First-principles data

Q: What does GGA-PBEsol give for TiHf2NbO8 (Cmmm) (+1.6% biaxial strain in the (001) plane)?
A: The longest distance from Hf to its first shell of neighbours is 2.111 Å and the strain normal to the (001) plane is -1.084 %.